Within r²SCAN, the (0001) surface of Zr6ON (R32) is found to have a surface energy of 1.84 J m⁻².